Calculated properties

According to r²SCAN, Mn-for-Si substitution at the (011) twin boundary of MnP-structure NiSi (3.01 solutes per nm² of boundary) (remark: the solute's site lies off the boundary plane; the solute changed the boundary's structure) has a shortest Mn-Ni distance of 2.42 Å, a shortest Mn-Si distance of 2.67 Å, a Bader charge of the Mn solute of 0.81 e, an expansion normal to the boundary, relative to the clean one of 0.09 Å and a magnetic moment of the Mn solute of 3.92 μB.